Computed values

We ran DFT (r2SCAN) on monoclinic Au1 Bi3 O6 (space group P2/m) and found that its occupation n_6s per Bi atom is 1.8, its bismuth 6s band centre (filled states only, valence band top at zero) is -8.74 eV, its occupation n_6p per Bi atom is 1.3, its bismuth 6p band centre (filled states only, valence band top at zero) is -3.99 eV, its occupation n_5d per Au atom is 8.8 and its gold 5d band centre (filled states only, valence band top at zero) is -4.43 eV.

We ran DFT (r2SCAN) on monoclinic Ca3 Nb1 O6 (space group P21/c) and found that its ⟨q_Bader⟩(Ca) is 1.59 e, its ⟨q_Bader⟩(Nb) is 2.86 e and its ⟨q_Bader⟩(O) is -1.27 e.

When tetragonal H4 Nb1 Sc1 (space group P4/mmm) is calculated with DFT (r2SCAN), the absorption cross section per unit volume of a small sphere in water from 400 to 700 nm is 20 μm²/μm³ and the absorption cross section per unit volume of a small sphere in water from 700 to 1350 nm is 7.9 μm²/μm³.

We ran r2SCAN shifted to the HSE06 gap+SOC on rhombohedral Bi1 O6 Rh1 Sr3 (space group R-3c) and found that its index of refraction at 589 nm for light polarized perpendicular to the c-axis is 2.34 and its RI at 589 nm (along c) is 2.67.

We ran hybrid DFT (HSE06) on triclinic C12H9Br3N2Zn (space group P-1) and found that its calculated band gap is 2.75 eV.

When tetragonal Fe2 Ga1 Zr2 (space group P4/mbm) is calculated with DFT (r2SCAN), the ρλ along the worst axis is 16.3 ×10⁻¹⁶ Ω m² and the spin polarisation of the current is 24 %.

We ran r2SCAN+rVV10 on monoclinic Pt1 Se4 (space group P21/c) and found that its absorption cross section per unit volume of a small sphere in water from 400 to 700 nm is 11 μm²/μm³ and its absorption cross section per unit volume of a small sphere in water from 700 to 1350 nm is 3.2 μm²/μm³.

We ran r2SCAN+rVV10 on cubic Na1 Pr1 Te2 (space group Fd-3m) and found that its shear modulus of elasticity is 20.2 GPa, its Young's modulus (Y) is 50.2 GPa, its Poisson's ratio ν is 0.24, its theoretical density is 5.22 g cm⁻³, its bulk modulus of elasticity is 32.6 GPa and its elastic anisotropy index Aᵁ is 0.29.

We ran DFT (r2SCAN) on monoclinic In2 Ni8 Sb1 (space group C2/m) and found that its Im ε_inter at ħω = 0.5 eV is 61, its Im ε_inter at ħω = 0.75 eV is 40, its Im ε_inter at ħω = 1 eV is 33, its Im ε_inter at ħω = 1.25 eV is 27, its Im ε_inter at ħω = 1.5 eV is 21 and its Im ε_inter at ħω = 2 eV is 13.

When Y12Pd6In (space group Im-3) is calculated with DFT (r2SCAN), the electric field gradient V_zz at In is 0.00 ×10²¹ V/m².

We ran r2SCAN+rVV10 on orthorhombic Rb2 S2 Te1 (space group Cmc21) and found that its hole mass along the a-axis is 1.6 m_e, its hole effective mass along the b axis is 1.7 m_e and its hole effective mass along c is 2.0 m_e.

When Rh2CrGa (space group Fm-3m) is calculated with r2SCAN+SOC, the MAE per unit volume is 0.21 MJ/m³ and the magneto-crystalline anisotropy energy E_MCA is 0.072 meV per magnetic atom.

When orthorhombic Ir5 La2 Ni5 (space group Pmmm) is calculated with DFT (r2SCAN), the density of states at the Fermi energy including spin-orbit interaction is 0.80 per eV per atom and the atomization energy per atom with SOC is 5.64 eV/atom.

We ran DFT (r2SCAN) on Mg6Pd5In (space group Immm) and found that its ρλ along the worst axis is 12.6 ×10⁻¹⁶ Ω m².

When LaCoRuGa2 (space group I-4m2) is calculated with DFT (r2SCAN), the E_form is -0.40 eV/atom.

We ran DFT (r2SCAN) on tetragonal Au2 Bi1 Er5 (space group I4/mcm) and found that its width of the hyperbolic frequency range is 0.00 eV and its interband ε_2 averaged over 800–2500 nm is 34.